First-principles data

In<sub>3</sub>GeO<sub>6</sub> in Cmc2<sub>1</sub>, No. 36 by r²SCAN → average phonon frequency of the In atoms 149 1/cm, average phonon frequency of the Ge atoms 276 1/cm, average phonon frequency of the O atoms 388 1/cm
ZnSnP<sub>2</sub> in P-4m2, No. 115 by r²SCAN → average phonon frequency of the Zn atoms 150 1/cm, average phonon frequency of the Sn atoms 138 1/cm, average phonon frequency of the P atoms 296 1/cm
SmPd2Ge2 in I4/mmm, No. 139 by r²SCAN → average phonon frequency of the Sm atoms 90 1/cm, average phonon frequency of the Pd atoms 115 1/cm, average phonon frequency of the Ge atoms 172 1/cm
ZnCrTeO<sub>6</sub> in P-31c, No. 163 by r²SCAN → average phonon frequency of the Zn atoms 136 1/cm, average phonon frequency of the Cr atoms 341 1/cm, average phonon frequency of the Te atoms 243 1/cm, average phonon frequency of the O atoms 475 1/cm
Ca<sub>4</sub>RuO<sub>6</sub> in R-3c, No. 167 by r²SCAN → average phonon frequency of the Ca atoms 222 1/cm, average phonon frequency of the Ru atoms 262 1/cm, average phonon frequency of the O atoms 387 1/cm
La<sub>3</sub>MgAlSe<sub>7</sub> in P6<sub>3</sub>, No. 173 by r2SCAN+rVV10 → average phonon frequency of the La atoms 102 1/cm, average phonon frequency of the Mg atoms 228 1/cm, average phonon frequency of the Al atoms 319 1/cm, average phonon frequency of the Se atoms 137 1/cm
Na<sub>4</sub>LiCe<sub>3</sub>Se<sub>8</sub> in R-3m, No. 166 by r2SCAN+rVV10 → average phonon frequency of the Na atoms 143 1/cm, average phonon frequency of the Li atoms 158 1/cm, average phonon frequency of the Ce atoms 119 1/cm, average phonon frequency of the Se atoms 113 1/cm
Ba2TmCu3O6 in P4/mmm, No. 123 by r²SCAN → average phonon frequency of the Ba atoms 102 1/cm, average phonon frequency of the Tm atoms 119 1/cm, average phonon frequency of the Cu atoms 207 1/cm, average phonon frequency of the O atoms 370 1/cm